First-principles data

1. (0001) face of low quartz (α-SiO2), terminated by geminal silanols at 9.7 per nm², surface O atom (bonded to H and Si, and to In of the adsorbate; donating an H bond to O; 0.2 Å below the adsorbate-free surface's top heavy atom) beside intact adsorbed InMe3, adsorption density 0.70 nm⁻²: HSE06 ΔSCF on r2SCAN+rVV10 geometries (remark: its lab check passed, but had no case like this) core-level O 1s binding energy (from the vacuum level of the adsorbate-free surface, calibrated to one measured line) 538.23 eV, core-level O 1s binding-energy shift (relative to the substrate's own line) 0.25 eV